Calculated properties

We ran r²SCAN on HSE06 geometries on a boron-vacancy complex in diamond cubic silicon (charge 0, spin 1/2, about Cs symmetry, nucleus: Si with 4 Si at 2.36 Å, 5.9 Å from the atom with the most spin, mean of 2 alike) (remark: the isotropic part lacks core polarization) and found that its ²⁹Si isotropic hf coupling (A$_{xx}$ + A$_{yy}$ + A$_{zz}$)/3 is -13.5 MHz and its ²⁹Si anisotropic hyperfine parameter b (with A∥ = a + 2b) is -2.09 MHz.

When a carbon interstitial in beta-silicon nitride (space group P6$_3$/m, hexagonal) (charge 0, spin 1, about Cs symmetry, nucleus: Si with 3 N at 1.72 to 1.73 Å and 1 C at 1.86 Å, 2.55 Å from the atom with the most spin, mean of 2 alike) is calculated with HSE06 (remark: the isotropic part lacks core polarization), the ²⁹Si isotropic hf coupling (A$_{xx}$ + A$_{yy}$ + A$_{zz}$)/3 is -79.3 MHz and the ²⁹Si anisotropic hyperfine parameter b (with A∥ = a + 2b) is -4.88 MHz.

We ran HSE06 on a hydrogen interstitial complexed with interstitial carbon in 4H-silicon carbide (4H polytype, charge 0, spin 1/2, about Cs symmetry, nucleus: Si with 4 C at 1.77 to 1.89 Å, 1.77 Å from the atom with the most spin) (remark: the isotropic part lacks core polarization) and found that its ²⁹Si isotropic hf coupling (A$_{xx}$ + A$_{yy}$ + A$_{zz}$)/3 is 31.4 MHz and its ²⁹Si anisotropic hyperfine parameter b (with A∥ = a + 2b) is 0.80 MHz.